First-principles data

the gas-phase dissociative ionization e⁻ + GaMe2(OSiH3) → GaMe(OSiH3) + CH3⁺ + 2 e⁻ by PBE0-D3(BJ)//ωB97X-D3(BJ) (remark: not checked against measurements) → reaction threshold energy from thermochemistry at 0 K 13.08 eV
gas-phase dissociative ionization e⁻ + Mo(O)Me → MoO⁺ + CH3 + 2 e⁻ by B2GP-PLYP-D3(BJ)//ωB97X-D3(BJ) (remark: not checked against measurements; a ground state's spin is unsure) → reaction threshold energy from thermochemistry at 0 K 10.27 eV